Calculated properties

formula & space group & case & method & dopant acceptor level above the valence band maximum [eV] & deepest defect transition level, from the nearer of the VBM and CBM [eV] \\
\hline
CsPb2Cl5 & Cmmm & Tl on Pb's site & r2SCAN+rVV10, against HSE06's band edges & 0.97 & 0.97 \\